Calculated properties

According to PET-MAD-S 1.6 (machine-learned potential), wurtzite mercury sulfide (-3.6% strain applied along the [11$\bar{2}$0] axis) has an energy relative to the unstrained cell of 4.027 meV/atom and a uniaxial stress, positive in tension of -1.348 GPa. According to LDA, rhombohedral AlInO$_{3}$ (space group No. 161) (-3% strain applied along the [11$\bar{2}$0] axis) has an energy relative to the unstrained cell of 8.759 meV/atom and a uniaxial stress, positive in tension of -9.319 GPa.